Simulation summary

LuHf2ZrN5 (Cmcm); DD-r2SCANH with spin-orbit coupling; calculated band gap: 1.17 eV
HgGaO2 (P-1); DFT (r2SCAN); calculated band gap: 0.16 eV